At the transition-state theory on r2SCAN+rVV10 level, a single Pt adatom at a close-packed step of Au(100) (remark: this method missed its lab check on barriers; the search for paths was incomplete; the adatom is metastable, as it's lower once it enters or rearranges the surface; a saddle lies slightly off the traced path) shows a per-path rate constant for adatom hopping on the terrace at 25 °C of 7.3e-09 s⁻¹, a per-path rate constant for adatom hopping on the terrace at 100 °C of 9.7e-05 s⁻¹, a per-path rate constant for adatom hopping on the terrace at 250 °C of 4.9 s⁻¹ and a per-path rate constant for adatom hopping on the terrace at 400 °C of 2000 s⁻¹.

At the transition-state theory on r2SCAN+rVV10 level, an isolated In adatom at the A-type step (square microfacet) of Ir(111) (remark: this method missed its lab check on barriers; only a scale, as the barrier is under 3 kT) shows a per-path rate constant for adatom hopping on the terrace at 25 °C of 6.4e+10 s⁻¹, a per-path rate constant for adatom hopping on the terrace at 100 °C of 1.1e+11 s⁻¹, a per-path rate constant for adatom hopping on the terrace at 250 °C of 2.1e+11 s⁻¹ and a per-path rate constant for adatom hopping on the terrace at 400 °C of 3e+11 s⁻¹.

According to transition-state theory on PBEsol, an isolated Zn atom adsorbed at the B-type ledge of Pd(111) (triangular microfacet geometry) (remark: the same calculation in r2SCAN+rVV10 missed its lab check on barriers; the program warned about an electronic state; only a scale, as the barrier is under 3 kT) has a per-path rate constant for adatom hopping on the terrace at 250 °C of 1.4e+11 s⁻¹ and a per-path rate constant for adatom hopping on the terrace at 400 °C of 2.5e+11 s⁻¹.

According to transition-state theory on PBEsol, Mg/Ta(110), single adatom at a close-packed step (remark: the same calculation in r2SCAN+rVV10 missed its lab check on barriers) has a per-path rate constant for adatom hopping on the terrace at 25 °C of 1.4e+10 s⁻¹ and a per-path rate constant for adatom hopping on the terrace at 100 °C of 3.6e+10 s⁻¹.

According to transition-state theory on RPBE with r2SCAN+rVV10's prefactor, an isolated W atom adsorbed at the B-type ledge of Cu(111) (triangular microfacet geometry) (remark: the same calculation in r2SCAN+rVV10 missed its lab check on barriers; the adatom is metastable, as it's lower once it enters or rearranges the surface; functionals disagree on its spin; only a scale, as the barrier is under 3 kT) has a per-path rate constant for adatom hopping on the terrace at 25 °C of 3.3e+11 s⁻¹, a per-path rate constant for adatom hopping on the terrace at 100 °C of 4.1e+11 s⁻¹, a per-path rate constant for adatom hopping on the terrace at 250 °C of 5.3e+11 s⁻¹ and a per-path rate constant for adatom hopping on the terrace at 400 °C of 6.1e+11 s⁻¹.

According to transition-state theory on RPBE with PBEsol's prefactor, an isolated Mg adatom at the A-type step (square microfacet) of Hf(0001) (remark: the same calculation in r2SCAN+rVV10 missed its lab check on barriers; the slab's magnetism may be an artefact) has a per-path rate constant for adatom hopping on the terrace at 25 °C of 9.6e+10 s⁻¹.

At the transition-state theory on PBEsol level, a single Bi adatom at an A step (with a square microfacet) of Ru(0001) (remark: the same calculation in r2SCAN+rVV10 missed its lab check on barriers; only a scale, as the barrier is under 3 kT) shows a per-path rate constant for adatom hopping on the terrace at 400 °C of 1.1e+11 s⁻¹.

At the transition-state theory on RPBE with r2SCAN+rVV10's prefactor level, an isolated Cu atom adsorbed at the B-type ledge of Os(0001) (triangular microfacet geometry) (remark: the same calculation in r2SCAN+rVV10 missed its lab check on barriers) shows a per-path rate constant for adatom hopping on the terrace at 25 °C of 1.1e+10 s⁻¹, a per-path rate constant for adatom hopping on the terrace at 100 °C of 3.3e+10 s⁻¹ and a per-path rate constant for adatom hopping on the terrace at 250 °C of 1.1e+11 s⁻¹.

According to transition-state theory on PBEsol, In/Nb(110), single adatom at a close-packed step (remark: the same calculation in r2SCAN+rVV10 missed its lab check on barriers) has a per-path rate constant for adatom hopping on the terrace at 25 °C of 9.2e+09 s⁻¹ and a per-path rate constant for adatom hopping on the terrace at 100 °C of 2.4e+10 s⁻¹.

At the transition-state theory on r2SCAN+rVV10 with PBEsol's prefactor level, an isolated Mn adatom at the A-type step (square microfacet) of Rh(111) (remark: this method missed its lab check on barriers; the slab's magnetism may be an artefact; only a scale, as the barrier is under 3 kT) shows a per-path rate constant for adatom hopping on the terrace at 250 °C of 1.9e+11 s⁻¹ and a per-path rate constant for adatom hopping on the terrace at 400 °C of 3.2e+11 s⁻¹.

At the transition-state theory on r2SCAN+rVV10 level, an isolated Cu adatom at the A-type step (square microfacet) of Ag(111) (remark: this method missed its lab check on barriers; only a scale, as the barrier is under 3 kT) shows a per-path rate constant for adatom hopping on the terrace at 100 °C of 1.5e+11 s⁻¹, a per-path rate constant for adatom hopping on the terrace at 250 °C of 3.2e+11 s⁻¹ and a per-path rate constant for adatom hopping on the terrace at 400 °C of 4.8e+11 s⁻¹.

At the transition-state theory on RPBE with r2SCAN+rVV10's prefactor level, a single Co adatom at a close-packed step of Pt(100) (remark: the same calculation in r2SCAN+rVV10 missed its lab check on barriers) shows a per-path rate constant for adatom hopping on the terrace at 25 °C of 0.00030 s⁻¹, a per-path rate constant for adatom hopping on the terrace at 100 °C of 0.55 s⁻¹, a per-path rate constant for adatom hopping on the terrace at 250 °C of 2800 s⁻¹ and a per-path rate constant for adatom hopping on the terrace at 400 °C of 320000 s⁻¹.

At the transition-state theory on PBEsol with r2SCAN+rVV10's prefactor level, an isolated Ta atom adsorbed at the B-type ledge of Re(0001) (triangular microfacet geometry) (remark: the same calculation in r2SCAN+rVV10 missed its lab check on barriers) shows a per-path rate constant for adatom hopping on the terrace at 25 °C of 5e+07 s⁻¹, a per-path rate constant for adatom hopping on the terrace at 100 °C of 4.1e+08 s⁻¹, a per-path rate constant for adatom hopping on the terrace at 250 °C of 4.6e+09 s⁻¹ and a per-path rate constant for adatom hopping on the terrace at 400 °C of 1.7e+10 s⁻¹.